[DFT (LDA)] palladium (space group Fm-3m, no. 225): D(E) averaged from about 0.2 eV below to about 0.2 eV above E_F = 2.128 states/eV per atom, average Fermi velocity = 3.010 10⁵ m/s
[DFT-PBEsol] ZrMoPt4Si6 (space group Pm), neutral Pt interstitial, 24-atom cell: D(E) averaged from about 0.4 eV below to about 0.4 eV above E_F = 0.303 states/eV per atom